DFT results

* Ga2NAs in #6: GGA-PBEsol ⟨dNN⟩ (As site, 4-fold coordination) 2.381 Å
* InGaAs2 in #8: GGA-PBE ⟨dNN⟩ (As site, 4-fold coordination) 2.588 Å
* AsGa2Al3N6 in #8: GGA-PBEsol (remark: doubtful: the cell's symmetry or starting geometry may have kept it from a lower structure) ⟨dNN⟩ (As site, 4-fold coordination) 2.156 Å
* CdAsTe3 in C2/m: PBE+D3(BJ) ⟨dNN⟩ (As site, 4-fold coordination) 2.572 Å
* B3N2As in #8: rev-vdW-DF2 ⟨dNN⟩ (As site, 4-fold coordination) 2.055 Å
* GaAlAs2 in Cm: GGA-PBEsol ⟨dNN⟩ (As site, 4-fold coordination) 2.457 Å
* In3GaAs4 in #8: GGA-PBE ⟨dNN⟩ (As site, 4-fold coordination) 2.635 Å
* InAlGaAs3 in #8: GGA-PBE ⟨dNN⟩ (As site, 4-fold coordination) 2.552 Å
* InAl5As6 in Cm: GGA-PBE ⟨dNN⟩ (As site, 4-fold coordination) 2.515 Å
* As3Ga2AlN6 in #8: GGA-PBEsol ⟨dNN⟩ (As site, 4-fold coordination) 2.190 Å
* AsAl2BN4 in #8: PBE+D3(BJ) ⟨dNN⟩ (As site, 4-fold coordination) 2.160 Å
* Ga2AlAs3 in Cm: GGA-PBEsol ⟨dNN⟩ (As site, 4-fold coordination) 2.456 Å
* InGaAsSb in #6: GGA-PBEsol ⟨dNN⟩ (As site, 4-fold coordination) 2.585 Å
* InGa5Al2As8 in Cm: GGA-PBEsol ⟨dNN⟩ (As site, 4-fold coordination) 2.478 Å
* Ag3AsO4 in #218: GGA-PBE (remark: doubtful) ⟨dNN⟩ (As site, 4-fold coordination) 1.727 Å
* In3AlAs4 in #8: GGA-PBEsol ⟨dNN⟩ (As site, 4-fold coordination) 2.591 Å